{"formula": "first transition state in the aqueous cleavage of the Si-Cl bond of SiCl2(OH)-Cl by HF", "case": "3 further explicit waters, etchant at 1 mol/L, associative path; at this point: Si-F forms and 2 H transfers", "xc": "ωB97M-V/SMD//B3LYP-D4", "Si-Cl Wiberg bond order (bond to the leaving group)": 0.84, "intrinsic atomic orbital charge on the central Si [e]": 1.41, "intrinsic atomic orbital charge on the leaving Cl [e]": -0.35, "Si-F Wiberg bond order (forming bond)": 0.18}
{"formula": "transition state in the aqueous cleavage of the Si-Cl bond of Si(SiH3)3-Cl (a cluster model of silicon after a halogen's etch) by OH⁻", "case": "3 further explicit waters, etchant at 1 mol/L, direct path with no adduct; at this point: Si-O forms, Si-Cl breaks and 2 H transfers", "xc": "ωB97M-V/SMD//B3LYP-D4", "Si-Cl Wiberg bond order (bond to the leaving group)": 0.72, "intrinsic atomic orbital charge on the central Si [e]": 0.24, "intrinsic atomic orbital charge on the leaving Cl [e]": -0.44, "Si-O Wiberg bond order (forming bond)": 0.09}
{"formula": "second transition state in the aqueous cleavage of the Si-Cl bond of Si(OH)3-Cl by HF2⁻", "case": "3 further explicit waters, etchant at 1 mol/L, associative path; at this point: Si-Cl breaks", "xc": "ωB97M-V/SMD//B3LYP-D4", "Si-Cl Wiberg bond order (bond to the leaving group)": 0.35, "intrinsic atomic orbital charge on the central Si [e]": 1.88, "intrinsic atomic orbital charge on the leaving Cl [e]": -0.72}
{"formula": "intermediate in the aqueous cleavage of the Si-Cl bond of Si(OSiH3)3-Cl (a cluster model of SiO2 with leftover Cl) by water (helped by HF)", "case": "3 further explicit waters, etchant at 1 mol/L, associative path; at this point: adduct", "xc": "ωB97M-V/SMD//B3LYP-D4", "Si-Cl Wiberg bond order (bond to the leaving group)": 0.53, "intrinsic atomic orbital charge on the central Si [e]": 1.79, "intrinsic atomic orbital charge on the leaving Cl [e]": -0.54}
{"formula": "second transition state in the aqueous cleavage of the Si-Cl bond of SiH2(SiH3)-Cl (a cluster model of silicon after a halogen's etch) by water (helped by HF)", "case": "3 further explicit waters, etchant at 1 mol/L, associative path; at this point: Si-Cl breaks and H transfer", "xc": "ωB97M-V/SMD//B3LYP-D4", "Si-Cl Wiberg bond order (bond to the leaving group)": 0.29, "intrinsic atomic orbital charge on the central Si [e]": 0.75, "intrinsic atomic orbital charge on the leaving Cl [e]": -0.67}
{"formula": "first transition state in the aqueous cleavage of the Si-Cl bond of SiCl2(OH)-Cl by water", "case": "3 further explicit waters, in pure water, associative path; at this point: Si-O forms", "xc": "ωB97M-V/SMD//B3LYP-D4", "Si-Cl Wiberg bond order (bond to the leaving group)": 0.83, "intrinsic atomic orbital charge on the central Si [e]": 1.40, "intrinsic atomic orbital charge on the leaving Cl [e]": -0.35, "Si-O Wiberg bond order (forming bond)": 0.19}
{"formula": "second transition state in the aqueous cleavage of the Si-Cl bond of SiH3-Cl by water (helped by HF)", "case": "3 further explicit waters, etchant at 1 mol/L, associative path; at this point: Si-Cl breaks and 4 H transfers", "xc": "ωB97M-V/SMD//B3LYP-D4", "Si-Cl Wiberg bond order (bond to the leaving group)": 0.30, "intrinsic atomic orbital charge on the central Si [e]": 0.93, "intrinsic atomic orbital charge on the leaving Cl [e]": -0.71}
{"formula": "the second intermediate in the aqueous cleavage of the Si-Cl bond of SiCl3-Cl by water", "case": "3 further explicit waters, in pure water, associative path; at this point: adduct", "xc": "ωB97M-V/SMD//B3LYP-D4", "Si-Cl Wiberg bond order (bond to the leaving group)": 0.43, "intrinsic atomic orbital charge on the central Si [e]": 1.31, "intrinsic atomic orbital charge on the leaving Cl [e]": -0.58, "Si-O Wiberg bond order (new bond)": 0.72}
{"formula": "first transition state in the aqueous cleavage of the Si-Cl bond of Si(SiH3)3-Cl (a cluster model of silicon after a halogen's etch) by water (helped by HF)", "case": "3 further explicit waters, etchant at 1 mol/L, associative path; at this point: Si-O forms", "xc": "ωB97M-V/SMD//B3LYP-D4", "remark": "the vibrations don't confirm a saddle", "Si-Cl Wiberg bond order (bond to the leaving group)": 0.66, "intrinsic atomic orbital charge on the central Si [e]": 0.24, "intrinsic atomic orbital charge on the leaving Cl [e]": -0.47, "Si-O Wiberg bond order (forming bond)": 0.14}
{"formula": "intermediate in the aqueous cleavage of the Si-Cl bond of SiH(SiH3)2-Cl (a cluster model of silicon after a halogen's etch) by water (helped by HF)", "case": "3 further explicit waters, etchant at 1 mol/L, associative path; at this point: adduct", "xc": "ωB97M-V/SMD//B3LYP-D4", "Si-Cl Wiberg bond order (bond to the leaving group)": 0.43, "intrinsic atomic orbital charge on the central Si [e]": 0.52, "intrinsic atomic orbital charge on the leaving Cl [e]": -0.63, "Si-O Wiberg bond order (new bond)": 0.39}
{"formula": "the first transition state in the aqueous cleavage of the Si-Cl bond of Si(OSiH3)3-Cl (a cluster model of SiO2 with leftover Cl) by acid hydrolysis with H3O⁺", "case": "3 further explicit waters, etchant at 1 mol/L, associative path; at this point: Si-O forms", "xc": "ωB97M-V/SMD//B3LYP-D4", "Si-Cl Wiberg bond order (bond to the leaving group)": 0.70, "intrinsic atomic orbital charge on the central Si [e]": 1.76, "intrinsic atomic orbital charge on the leaving Cl [e]": -0.44, "Si-O Wiberg bond order (forming bond)": 0.20}
{"formula": "second transition state in the aqueous cleavage of the Si-Cl bond of Si(SiH3)3-Cl (a cluster model of silicon after a halogen's etch) by water (helped by HF)", "case": "3 further explicit waters, etchant at 1 mol/L, associative path; at this point: Si-Cl breaks and H transfer", "xc": "ωB97M-V/SMD//B3LYP-D4", "Si-Cl Wiberg bond order (bond to the leaving group)": 0.21, "intrinsic atomic orbital charge on the central Si [e]": 0.37, "intrinsic atomic orbital charge on the leaving Cl [e]": -0.66}
{"formula": "third transition state in the aqueous cleavage of the Si-Cl bond of SiCl2(OH)-Cl by acid hydrolysis with H3O⁺", "case": "3 further explicit waters, etchant at 1 mol/L, associative path; at this point: Si-Cl breaks", "xc": "ωB97M-V/SMD//B3LYP-D4", "Si-Cl Wiberg bond order (bond to the leaving group)": 0.34, "intrinsic atomic orbital charge on the central Si [e]": 1.52, "intrinsic atomic orbital charge on the leaving Cl [e]": -0.69}
{"formula": "SiH3-Cl dissolved in H2O", "case": "initial state, bond at the dash not yet attacked", "xc": "ωB97M-V/SMD//B3LYP-D4", "Si-Cl Wiberg bond order (bond to the leaving group)": 0.86, "intrinsic atomic orbital charge on the central Si [e]": 0.82, "intrinsic atomic orbital charge on the leaving Cl [e]": -0.38, "HOMO energy [eV]": -11.199, "LUMO energy (may be a diffuse state) [eV]": 0.975}
{"formula": "intermediate in the aqueous cleavage of the Si-Cl bond of SiCl3-Cl by OH⁻", "case": "3 further explicit waters, etchant at 1 mol/L, associative path; at this point: adduct", "xc": "ωB97M-V/SMD//B3LYP-D4", "Si-Cl Wiberg bond order (bond to the leaving group)": 0.60, "intrinsic atomic orbital charge on the central Si [e]": 1.31, "intrinsic atomic orbital charge on the leaving Cl [e]": -0.53, "Si-O Wiberg bond order (new bond)": 0.75}
{"formula": "second transition state in the aqueous cleavage of the Si-Cl bond of SiCl(OH)2-Cl by water (helped by HF)", "case": "3 further explicit waters, etchant at 1 mol/L, associative path; at this point: Si-Cl breaks and 3 H transfers", "xc": "ωB97M-V/SMD//B3LYP-D4", "Si-Cl Wiberg bond order (bond to the leaving group)": 0.29, "intrinsic atomic orbital charge on the central Si [e]": 1.70, "intrinsic atomic orbital charge on the leaving Cl [e]": -0.73}
{"formula": "first transition state in the aqueous cleavage of the Si-Cl bond of SiCl3-Cl by OH⁻", "case": "3 further explicit waters, etchant at 1 mol/L, associative path; at this point: Si-O forms and H transfer", "xc": "ωB97M-V/SMD//B3LYP-D4", "Si-Cl Wiberg bond order (bond to the leaving group)": 0.81, "intrinsic atomic orbital charge on the central Si [e]": 1.19, "intrinsic atomic orbital charge on the leaving Cl [e]": -0.36, "Si-O Wiberg bond order (forming bond)": 0.12}
{"formula": "aqueous SiH2(SiH3)-Cl", "case": "before any attack on the bond shown by the dash", "xc": "ωB97M-V/SMD//B3LYP-D4", "Si-Cl Wiberg bond order (bond to the leaving group)": 0.85, "intrinsic atomic orbital charge on the central Si [e]": 0.62, "intrinsic atomic orbital charge on the leaving Cl [e]": -0.38, "HOMO energy [eV]": -10.136, "LUMO energy (may be a diffuse state) [eV]": 0.819}
{"formula": "the third transition state in the aqueous cleavage of the Si-Cl bond of SiCl3-Cl by water (helped by HF)", "case": "3 further explicit waters, etchant at 1 mol/L, associative path; at this point: Si-F breaks and 2 H transfers", "xc": "ωB97M-V/SMD//B3LYP-D4", "Si-Cl Wiberg bond order (bond to the leaving group)": 0.72, "intrinsic atomic orbital charge on the central Si [e]": 1.28, "intrinsic atomic orbital charge on the leaving Cl [e]": -0.42}
{"formula": "first transition state in the aqueous cleavage of the Si-Cl bond of Si(OSiH3)(OH)2-Cl (a cluster model of SiO2 with leftover Cl) by HF2⁻", "case": "3 further explicit waters, etchant at 1 mol/L, associative path; at this point: Si-F forms", "xc": "ωB97M-V/SMD//B3LYP-D4", "Si-Cl Wiberg bond order (bond to the leaving group)": 0.69, "intrinsic atomic orbital charge on the central Si [e]": 1.77, "intrinsic atomic orbital charge on the leaving Cl [e]": -0.47, "Si-F Wiberg bond order (forming bond)": 0.21}
{"formula": "first transition state in the aqueous cleavage of the Si-Cl bond of Si(SiH3)3-Cl (a cluster model of silicon after a halogen's etch) by water (helped by H3PO4)", "case": "3 further explicit waters, etchant at 1 mol/L, associative path; at this point: Si-O forms", "xc": "ωB97M-V/SMD//B3LYP-D4", "Si-Cl Wiberg bond order (bond to the leaving group)": 0.60, "intrinsic atomic orbital charge on the central Si [e]": 0.27, "intrinsic atomic orbital charge on the leaving Cl [e]": -0.51, "Si-O Wiberg bond order (forming bond)": 0.20}
{"formula": "the first transition state in the aqueous cleavage of the Si-Cl bond of Si(OSiH3)(OH)2-Cl (a cluster model of SiO2 with leftover Cl) by F⁻", "case": "3 further explicit waters, etchant at 1 mol/L, associative path; at this point: Si-F forms", "xc": "ωB97M-V/SMD//B3LYP-D4", "Si-Cl Wiberg bond order (bond to the leaving group)": 0.73, "intrinsic atomic orbital charge on the central Si [e]": 1.77, "intrinsic atomic orbital charge on the leaving Cl [e]": -0.46, "Si-F Wiberg bond order (forming bond)": 0.16}